Simulation summary

Ti3Te, (111) thin film, thickness ≈ 7 Å
functional: HSE06
calculated band gap Eg: 0.00 eV

SnPtO4, isolated sheet
functional: SCAN
EA: 5.07 eV

SnZrNb2S8 in P2/m, neutral Nb interstitial, 24-atom cell
functional: HSE06+D3(BJ)
N(E) within ~0.4 eV of EF: 0.371 states/eV per atom

trigonal Sc3NiAu2 in P-3m1, trigonal
functional: HSE06
N(E) within ~0.4 eV of EF: 0.534 states/eV per atom

orthorhombic CsPbIBr2 in Cmc2_1, orthorhombic
functional: rSCAN
calculated band gap Eg: 3.15 eV

triclinic Ta2Nb4As3P3 in P1, triclinic, Zr-on-Nb substitution (Zr_Nb) (site 3 of 4), site fraction 1/16
functional: HSE06
N(E) within ~0.4 eV of EF: 0.189 states/eV per atom

CaBi2O4 in C2/m, (001) surface, 12.2 Å film
functional: r2SCAN
ionization potential: 5.80 eV

Hf2Pd3Ag in P4mm, neutral Hf-on-Pd antisite (next to 1 Ag, 5 Hf and 4 Pd), 24-atom cell, from the pure elements
functional: LDA
remark: doubtful: it includes the strain energy of another functional's geometry
formation energy E_f: 2.14 eV

CuAl5, (110) thin film, ~9 Å thick ({111} of the parent cubic lattice)
functional: HSE06
calculated band gap Eg: 0.00 eV

orthorhombic InGa5Al2N8 in C222, orthorhombic
functional: HISS
calculated largest energy gap near the Fermi level: 3.877 eV
calculated E_gap (HOMO-LUMO): 3.877 eV

tetragonal Ti2Ta2Co in I4/mmm, tetragonal
functional: r2SCAN
spin polarisation near the Fermi level: 8.52 %
maximum local spin moment: 1.288 Bohr magnetons

trigonal SrLaIr2Ga2 in P-3m1, trigonal, (11-20) facet, 6.4-Å-thick slab
functional: HSE06
calculated band gap Eg: 0.00 eV

trigonal MgIr2Sn2 in P-3m1, trigonal
functional: HSE06
remark: doubtful: it includes the strain energy of another functional's geometry
ΔEf: -0.42 eV per atom

Rb3Mn2Br7 in I4/mmm
functional: PBEsol+DMFT
remark: not the ground state
largest persistent d-electron local moment in the paramagnet: 4.856 Bohr magnetons
largest instantaneous d-shell moment m_inst: 4.870 Bohr magnetons

Mg5Sc3 in Cmmm
functional: HSE06
N(E) within ~0.4 eV of EF: 0.625 states/eV per atom

SrAg4Ge2 in Cmmm, (100) surface, 6.6 Å film
functional: r2SCAN
N(E) within ~0.2 eV of EF: 0.424 states/eV per atom